Computed values

Compound & Space group & System & Functional & Remark & Result & lab value \\
\hline
Ho6OsO12 & R-3 & (0001) surface & HSE06, as a correction to r²SCAN+rVV10 & 4f levels left out & ionisation energy by HSE06 5.79 eV; electron affinity by HSE06 4.44 eV & - \\
HgGa4As4S & Cm & (30-2) surface, against: water & HSE06, as a correction to r²SCAN+rVV10 & a learned potential puts a cut that couldn't be used 0.06 J/m² lower & ionisation energy by HSE06 5.45 eV; electron affinity by HSE06 4.26 eV & - \\
zinc blende GaAs & - & (110) surface, atoms: as cut, against: water & HSE06, as a correction to r²SCAN+rVV10 & - & ionisation energy by HSE06 5.09 eV; electron affinity by HSE06 3.64 eV & ionisation energy 5.4 eV (single crystal, (110) face, cleaved surface, photoelectric yield spectra), electron affinity 4.07 eV (single crystal, (110) face, photoelectric threshold minus gap) \\
double perovskite Ca2NiWO6 & - & (010) surface & HSE06, as a correction to r²SCAN+U+rVV10 & about 1.5 eV less on a face of like energy & ionisation energy by HSE06 7.45 eV; electron affinity by HSE06 at the most stable face 3.19 eV & - \\
GaAl2N3 & Cm & (101) surface & HSE06, as a correction to r²SCAN+rVV10 & - & ionisation energy by HSE06 6.57 eV; electron affinity by HSE06 1.85 eV & - \\
SiSe2 & P42/nmc & (001) surface & HSE06, as a correction to r²SCAN+rVV10 & - & ionisation energy by HSE06 5.37 eV; electron affinity by HSE06 3.56 eV & - \\
LiAsF6 & R-3 & (01-12) surface & HSE06, as a correction to r²SCAN+rVV10 & - & ionisation energy by HSE06 12.19 eV; electron affinity by HSE06 at the most stable face 3.78 eV & - \\
PdSnF6 & R-3 & (01-12) surface & HSE06, as a correction to r²SCAN+rVV10 & - & ionisation energy by HSE06 9.90 eV; electron affinity by HSE06 at the most stable face 5.67 eV & - \\